DFT results

formula	system	method	remark	result
H-terminated Si(100)-(2×1), one H per dimer atom	etch step (*Si)2(*SiH)Si(OH) + HF(g) → (*Si)2SiF(OH) + *SiH2 (HF breaking the Si-Si dimer bond), 1.18 nm² supercell	transition-state theory on ωB97M-V//r2SCAN+rVV10	r2SCAN+rVV10 missed its lab check on barriers	log10 of the reaction rate per free site (s⁻¹) from the gas at 1 Torr and 25 °C -16.7; log10 of the reaction rate per free site (s⁻¹) from the gas at 1 Torr and 250 °C -8.3; log10 of the reaction rate per free site (s⁻¹) from the gas at 1 Torr and 600 °C -3.7; log10(k/s⁻¹) from the adsorbed state at 25 °C -14.9; log10(k/s⁻¹) from the adsorbed state at 250 °C -3.1; log10(k/s⁻¹) from the adsorbed state at 600 °C 3.2
4H-SiC(000-1) with H on all other sites	reaction C2H4(g) → C2H4* (addition to dangling bonds; one C atom bonds to each site) at two neighbouring top atoms (bare C and bare C), 0.98 nm² supercell	transition-state theory on HSE06-D3(BJ)//r2SCAN+rVV10	r2SCAN+rVV10 missed its lab check on barriers; a spin crossing wasn't calculated; its electronic state is in doubt	log10 of the reaction rate per free site in s⁻¹ from the gas at 1 Torr and 1100 °C 3.0; log10 of the reaction rate per free site in s⁻¹ from the gas at 1 Torr and 1350 °C 3.0; log10 of the reaction rate per free site in s⁻¹ from the gas at 1 Torr and 1600 °C 3.0
silanol-terminated alpha-cristobalite SiO$_{2}$ (101) surface, 4.9 OH nm⁻², all single silanols	etch step (*O)SiF3 + H2O(g) → *OH + SiF3(OH)(g) (H2O breaking the last Si-O back bond; once the site has reacted with 2 HF), 1.63 nm² supercell	transition-state theory on RPBE//r2SCAN+rVV10	r2SCAN+rVV10 missed its lab check on barriers	log10 of the reaction rate per free site (s⁻¹) from the gas at 1 Torr and 25 °C -17.2; log10 of the reaction rate per free site (s⁻¹) from the gas at 1 Torr and 250 °C -9.1; log10 of the reaction rate per free site (s⁻¹) from the gas at 1 Torr and 600 °C -4.7; log10(k/s⁻¹) from the adsorbed state at 25 °C -9.3; log10(k/s⁻¹) from the adsorbed state at 250 °C 0.1
2×1 reconstruction of the clean Ge(001) surface	reaction SiH2Cl2(g) → SiHCl2* + H* (dissociative adsorption) at the two atoms of one dimer (bare Ge and bare Ge), 2.56 nm² supercell	transition-state theory on RPBE//r2SCAN+rVV10	r2SCAN+rVV10 missed its lab check on barriers	log10 of the reaction rate per free site in s⁻¹ from the gas at 1 Torr and 300 °C -5.6; log10 of the reaction rate per free site in s⁻¹ from the gas at 1 Torr and 400 °C -4.6; log10 of the reaction rate per free site in s⁻¹ from the gas at 1 Torr and 500 °C -3.8
Si0.5Ge0.5(100)-(2×1), with one H on each dimer atom	etch step (*Ge)Si(OH)3 + H2O(g) → *GeH + Si(OH)4(g) (H2O breaking the last Si-Ge back bond; once the site has reacted with 2 H2O), at the Si that starts bonded to O at 1.63, O at 1.64, O at 1.64 and Ge at 2.39 Å, whose 2.39 Å bond breaks, 1.22 nm² cell	transition-state theory on HSE06-D3(BJ)//r2SCAN+rVV10	r2SCAN+rVV10 missed its lab check on barriers; one random arrangement of the alloy	log10 of the reaction rate per free site in s⁻¹ from the gas phase at 1 Torr and 25 °C -13.3; log10 of the reaction rate per free site in s⁻¹ from the gas phase at 1 Torr and 250 °C -6.9; log10 of the reaction rate per free site in s⁻¹ from the gas phase at 1 Torr and 600 °C -3.5; log10(k/s⁻¹) for barrier crossing from the adsorbed state at 25 °C -9.3; log10(k/s⁻¹) for barrier crossing from the adsorbed state at 250 °C -0.4; log10(k/s⁻¹) for barrier crossing from the adsorbed state at 600 °C 4.3
clean (111)A surface of GaAs with 2×2 reconstruction	reaction CBr4(g) → CBr3* + Br* (dissociative adsorption; CBr3 goes to the As atom and Br to the Ga atom) at two bonded surface atoms (bare Ga and bare As), 1.66 nm² supercell	transition-state theory on r2SCAN+rVV10	this method missed its lab check on barriers	log10 of the reaction rate per free site in s⁻¹ from the gas at 1 Torr and 400 °C 3.8; log10 of the reaction rate per free site in s⁻¹ from the gas at 1 Torr and 550 °C 3.5; log10 of the reaction rate per free site in s⁻¹ from the gas at 1 Torr and 700 °C 3.3; log10(k/s⁻¹) from the adsorbed state at 400 °C 11.2; log10(k/s⁻¹) from the adsorbed state at 550 °C 11.5; log10(k/s⁻¹) from the adsorbed state at 700 °C 11.7
β-Si$_{3}$N$_{4}$(0001) with 6.0 × 10¹⁴ Cl/cm² and 6.0 × 10¹⁴ NH/cm²	etch step (*N)2(*NH)SiCl + H2O(g) → (*N)2(*NH)Si(OH) + HCl(g) (H2O replacing Cl), cell area 1.50 nm²	transition-state theory on HSE06-D3(BJ)//r2SCAN+rVV10 with a CCSD(T) cluster correction	r2SCAN+rVV10 missed its lab check on barriers	log10 of the reaction rate per free site in s⁻¹ from the gas phase at 1 Torr and 25 °C -22.4; log10 of the reaction rate per free site in s⁻¹ from the gas phase at 1 Torr and 250 °C -12.1; log10 of the reaction rate per free site in s⁻¹ from the gas phase at 1 Torr and 600 °C -6.5; log10(k/s⁻¹) for barrier crossing from the adsorbed state at 25 °C -16.1